crystal & symmetry & case & expt. & method & result \\
\hline
LaPd12B6 & Cmc21 & - & - & DFT (r2SCAN) & elongation of the equilibrium shape 1.02; flatness of the equilibrium shape 1.028; share of the equilibrium shape on its main form of face 14 %; mean surface energy of the equilibrium shape 1.49 J/m²; formation energy of a 5 nm particle -0.180 eV per atom; sphericity of the equilibrium shape 0.97 \\
Ni$_{15}$ZnGe$_4$ & P4/mmm & neutral Zn vacancy & - & DFT (r2SCAN) & change of the net moment by a vacancy 1.42 μB \\
Li$_4$Sn$_3$O$_8$ & R$\bar{3}$m & - & - & DD-RSH-CAM with spin-orbit coupling & calculated band gap 6.17 eV \\
Ti8CN4 & P-4m2 & dilute Pd solute & - & DFT (r2SCAN) & heat of solution of Pd 1.49 eV; heat of solution of Pd at saturation 2.36 eV; change of volume by one atom of Pd 1.1 Å³ \\
Mg3BN3 & P63/mmc & - & density 2.4 g/cm³ (hexagonal, Mg3BN3(I), low-pressure phase, calculated from lattice parameters) & hybrid DFT (HSE06) & calculated least direct gap 2.59 eV; density 2.41 g/cm³; energy above competing phases 38 meV/atom \\
Ti2NbZn & Fm-3m & (331) surface & - & DFT (r2SCAN) & surface energy 2.03 J/m2 \\
wolframite-type ScNbO4 & P2/c & - & - & HSE06 (on a learned potential's structures, which DFT didn't relax again where its forces were small, with any size correction from that potential's own relaxations, and in HSE06's lattice) & migration barrier for interstitial H along the easiest path, by HSE06 0.801 eV \\
Na2NiO2 & Cmc21 & - & - & r2SCAN+U & bulk modulus 83 GPa \\